crystal  space group  case  method  result
WP  P63/mmc  -  DFT-PBEsol  density of states within about 0.2 eV of the Fermi level 0.932 states/eV per atom; energy relative to the WC type structure 760.7 meV/atom
Sn2GePb5  Pmm2  +3% biaxial strain in the (001) plane, other dimensions held  DFT (LDA)  density of states within about 0.2 eV of the Fermi level 0.247 states/eV per atom
LiZn  Pm-3m  -  PW91  density of states within about 0.2 eV of the Fermi level 0.301 states/eV per atom
AgSbSe2  P4/mmm  +1.5% strain along [110], no Poisson relaxation  DFT (LDA)  density of states within about 0.2 eV of the Fermi level 0.277 states/eV per atom; mean Fermi velocity 4.356 10⁵ m/s; energy relative to the unstrained cell 2.241 meV/atom; uniaxial stress, positive in tension 2.009 GPa